First-principles data

When free holes in triclinic BaAu2SiSe3S in No. 1 is calculated with r2SCAN with spin–orbit coupling (remark: The undoped crystal's own electrons and holes change the coefficient by 10 μV/K or more up to 10¹⁸ per cm³ at 900 K, and the second set's often at heavier doping and lower temperature too. Those values hang on the gap, and on giving electrons and holes the same relaxation time. r2SCAN usually makes a gap too narrow. HSE06 gives these bands a gap of 1.41 eV), the Seebeck coefficient at 300 K (doping 1e+18 per cm³) is 422 μV/K, the Seebeck coefficient at 300 K (doping 1e+19 per cm³) is 228 μV/K and the Seebeck coefficient at 300 K (doping 1e+20 per cm³) is 74 μV/K.
When n-type conduction in rhombohedral MgSe in No. 160 is calculated with r2SCAN with spin–orbit coupling, the Seebeck coefficient at 300 K (doping 1e+18 per cm³) is -299 μV/K, the Seebeck coefficient at 300 K (doping 1e+19 per cm³) is -125 μV/K and the Seebeck coefficient at 300 K (doping 1e+20 per cm³) is -32 μV/K.
We ran r2SCAN with spin–orbit coupling on electrons in Rb2CdO2 in Pbcn and found that its Seebeck coefficient at 300 K (doping 1e+18 per cm³) is -370 μV/K, its Seebeck coefficient at 300 K (doping 1e+19 per cm³) is -183 μV/K and its Seebeck coefficient at 300 K (doping 1e+20 per cm³) is -54 μV/K.
We ran r2SCAN with spin–orbit coupling on n-type conduction in tetragonal NdIrSi3 in No. 107 (remark: The undoped crystal's own electrons and holes change the coefficient by 10 μV/K or more up to 10²¹ per cm³ at 300 K, up to 10²¹ at 600 K and up to 10²¹ at 900 K, and the second set's often at heavier doping and lower temperature too. Those values, of which some even have their sign reversed, hang on the overlap, and on giving electrons and holes the same relaxation time. In the DFT code and without spin-orbit coupling, HSE06 gives these bands no gap) and found that its Seebeck coefficient at 300 K (doping 1e+18 per cm³) is 2 μV/K, its Seebeck coefficient at 300 K (doping 1e+19 per cm³) is 2 μV/K, its Seebeck coefficient at 300 K (doping 1e+20 per cm³) is 1 μV/K and its Seebeck coefficient at 300 K (doping 1e+21 per cm³) is 0 μV/K.
When holes in BeGeN2 in I-42d is calculated with HSE06 with spin–orbit coupling, the Seebeck coefficient at 300 K (doping 1e+18 per cm³) is 601 μV/K, the Seebeck coefficient at 300 K (doping 1e+19 per cm³) is 404 μV/K, the Seebeck coefficient at 300 K (doping 1e+20 per cm³) is 220 μV/K and the Seebeck coefficient at 300 K (doping 1e+21 per cm³) is 81 μV/K.
We ran r2SCAN with spin–orbit coupling on n-type conduction in tetragonal Y2Ti2O5S2 in No. 139 (remark: The undoped crystal's own electrons and holes change the coefficient by 10 μV/K or more up to 10¹⁸ per cm³ at 900 K, and the second set's often at heavier doping and lower temperature too. Those values hang on the gap, and on giving electrons and holes the same relaxation time. r2SCAN usually makes a gap too narrow. HSE06 gives these bands a gap of 1.91 eV) and found that its Seebeck coefficient at 300 K (doping 1e+18 per cm³) is -569 μV/K, its Seebeck coefficient at 300 K (doping 1e+19 per cm³) is -372 μV/K, its Seebeck coefficient at 300 K (doping 1e+20 per cm³) is -178 μV/K and its Seebeck coefficient at 300 K (doping 1e+21 per cm³) is -32 μV/K.
When n-type conduction in orthorhombic Mg2AlTaN4 in No. 31 is calculated with r2SCAN with spin–orbit coupling, the Seebeck coefficient at 300 K (doping 1e+18 per cm³) is -488 μV/K, the Seebeck coefficient at 300 K (doping 1e+19 per cm³) is -293 μV/K, the Seebeck coefficient at 300 K (doping 1e+20 per cm³) is -125 μV/K and the Seebeck coefficient at 300 K (doping 1e+21 per cm³) is -52 μV/K.
When n-type conduction in orthorhombic TaCoSi in No. 62 is calculated with HSE06 with spin–orbit coupling, the Seebeck coefficient at 300 K (doping 1e+18 per cm³) is 10 μV/K, the Seebeck coefficient at 300 K (doping 1e+19 per cm³) is 10 μV/K, the Seebeck coefficient at 300 K (doping 1e+20 per cm³) is 8 μV/K and the Seebeck coefficient at 300 K (doping 1e+21 per cm³) is -14 μV/K.
We ran r2SCAN with spin–orbit coupling on free holes in trigonal Ba3CaBi2O9 in No. 164 (remark: The undoped crystal's own electrons and holes change the coefficient by 10 μV/K or more up to 10¹⁹ per cm³ at 600 K and up to 10²⁰ at 900 K, and the second set's often at heavier doping and lower temperature too. Those values, of which some even have their sign reversed, hang on the gap, and on giving electrons and holes the same relaxation time. r2SCAN usually makes a gap too narrow. HSE06 gives these bands a gap of 1.38 eV) and found that its Seebeck coefficient at 300 K (doping 1e+18 per cm³) is 743 μV/K, its Seebeck coefficient at 300 K (doping 1e+19 per cm³) is 545 μV/K, its Seebeck coefficient at 300 K (doping 1e+20 per cm³) is 348 μV/K and its Seebeck coefficient at 300 K (doping 1e+21 per cm³) is 159 μV/K.
When n-type conduction in tetragonal AgAlGeO4 in No. 82 is calculated with r2SCAN with spin–orbit coupling, the Seebeck coefficient at 300 K (doping 1e+18 per cm³) is -377 μV/K, the Seebeck coefficient at 300 K (doping 1e+19 per cm³) is -189 μV/K and the Seebeck coefficient at 300 K (doping 1e+20 per cm³) is -57 μV/K.
We ran r2SCAN with spin–orbit coupling on n-type conduction in monoclinic Ag2GeTe3 in No. 9 (remark: The undoped crystal's own electrons and holes change the coefficient by 10 μV/K or more up to 10¹⁸ per cm³ at 300 K, up to 10¹⁹ at 600 K and up to 10²⁰ at 900 K, and the second set's often at heavier doping and lower temperature too. Those values hang on the gap, and on giving electrons and holes the same relaxation time. r2SCAN usually makes a gap too narrow. HSE06 gives these bands a gap of 0.27 eV) and found that its Seebeck coefficient at 300 K (doping 1e+18 per cm³) is -133 μV/K, its Seebeck coefficient at 300 K (doping 1e+19 per cm³) is -115 μV/K, its Seebeck coefficient at 300 K (doping 1e+20 per cm³) is -88 μV/K and its Seebeck coefficient at 300 K (doping 1e+21 per cm³) is -37 μV/K.
When free holes in beta-CdC2O4 is calculated with HSE06 with spin–orbit coupling, the Seebeck coefficient at 300 K (doping 1e+18 per cm³) is 722 μV/K, the Seebeck coefficient at 300 K (doping 1e+19 per cm³) is 524 μV/K, the Seebeck coefficient at 300 K (doping 1e+20 per cm³) is 326 μV/K and the Seebeck coefficient at 300 K (doping 1e+21 per cm³) is 136 μV/K.
When free holes in cubic Cs2KRhF6 in No. 225 is calculated with HSE06 with spin–orbit coupling (remark: The holes are so heavy that they may hop rather than move in bands, which the calculation assumes), the Seebeck coefficient at 300 K (doping 1e+18 per cm³) is 808 μV/K, the Seebeck coefficient at 300 K (doping 1e+19 per cm³) is 610 μV/K, the Seebeck coefficient at 300 K (doping 1e+20 per cm³) is 411 μV/K and the Seebeck coefficient at 300 K (doping 1e+21 per cm³) is 205 μV/K.
When electrons in Cs3(B12H12)Cl in R-3m is calculated with HSE06 with spin–orbit coupling, the Seebeck coefficient at 300 K (doping 1e+18 per cm³) is -384 μV/K, the Seebeck coefficient at 300 K (doping 1e+19 per cm³) is -195 μV/K and the Seebeck coefficient at 300 K (doping 1e+20 per cm³) is -62 μV/K.
We ran HSE06 with spin–orbit coupling on n-type conduction in tetragonal AgSnSeF in No. 129 and found that its Seebeck coefficient at 300 K (doping 1e+18 per cm³) is -576 μV/K, its Seebeck coefficient at 300 K (doping 1e+19 per cm³) is -380 μV/K, its Seebeck coefficient at 300 K (doping 1e+20 per cm³) is -197 μV/K and its Seebeck coefficient at 300 K (doping 1e+21 per cm³) is -64 μV/K.
When holes in TmIr3B2 in P6/mmm is calculated with r2SCAN with spin–orbit coupling (remark: The undoped crystal's own electrons and holes change the coefficient by 10 μV/K or more up to 10²¹ per cm³ at 300 K, up to 10²¹ at 600 K and up to 10²¹ at 900 K, and the second set's often at heavier doping and lower temperature too. Those values, of which some even have their sign reversed, hang on the overlap, and on giving electrons and holes the same relaxation time. r2SCAN can close a real gap. In the DFT code and without spin-orbit coupling, HSE06 gives these bands no gap), the Seebeck coefficient at 300 K (doping 1e+18 per cm³) is -11 μV/K, the Seebeck coefficient at 300 K (doping 1e+19 per cm³) is -11 μV/K, the Seebeck coefficient at 300 K (doping 1e+20 per cm³) is -11 μV/K and the Seebeck coefficient at 300 K (doping 1e+21 per cm³) is -10 μV/K.